Ba2MoN2 (space group #148) was studied in r2SCAN meta-GGA, where its density ρ equals 4.37 g/cm³, its atomization energy per atom equals 4.59 eV per atom and its electronic DOS g(E_F) equals 0.53 per eV per atom.

Within r²SCAN+U, CuNi2CrO6 (space group P-1) is found to have a largest site-resolved magnetic moment of 1.71 μ_B and a magnetic polarization J of 0.55 T.

Mn2Se4Ti (space group #65) was studied in r2SCAN meta-GGA, where its formation enthalpy equals -1.04 eV per atom.

Within r2SCAN meta-GGA, mercuric fluoride (space group #64) is found to have a theoretical VBM–CBM gap of 1.35 eV.

Within r2SCAN meta-GGA, N3PtV4 (space group #194) is found to have a bulk modulus B_0 of 260 GPa.

MnRuSi2 (space group #4) was studied in r2SCAN meta-GGA, where its shear modulus equals 105 GPa and its elastic modulus equals 265 GPa.

Within r²SCAN+rVV10, Ga2PdTe5Zn (space group #156) is found to have a formation enthalpy of -0.34 eV per atom.

CuGe2O5 (space group #11) was studied in r2SCAN meta-GGA, where its average volume per atom equals 9.7 Å³ per atom.